Simulation summary

Q: What does r²SCAN give for Mn2VAl in No. 225?
A: The density is 5.62 g/cm³, the cohesive energy is 4.04 eV/atom and the states at Fermi level is 0.418 per eV per atom.

Task: estimate the r²SCAN result for MnRh5Zn6 in No. 71.
Answer: calculated band gap 0.00 eV

Task: estimate the r2SCAN+rVV10 result for Y4CuTe3 in No. 65.
Answer: net magnetic moment 0.00 μB per atom

Task: estimate the r²SCAN result for La5Al9 in No. 166.
Answer: volume 23.6 Å³ per atom

Task: estimate the r2SCAN+rVV10, against HSE06's band edges result for W_Sn in tritin tetraoxide (Sn3O4) in No. 14.
Answer: defect's donor level, below the conduction-band bottom 0.58 eV and defect's deepest level, from the nearer band edge 0.94 eV

Q: What does r²SCAN give for RbNi2Al9 in No. 191?
A: The root-mean-square Fermi velocity is 6.51 10⁵ m/s, the plasma frequency along a is 2.88 eV, the plasma frequency along b is 2.88 eV and the plasma frequency along c is 4.80 eV.

Q: What does HSE06 give for In2Ti2O7 in No. 62?
A: The calculated band gap is 2.59 eV.

Task: estimate the HSE06 result for Zn3TeS2 in No. 9.
Answer: calculated band gap 2.64 eV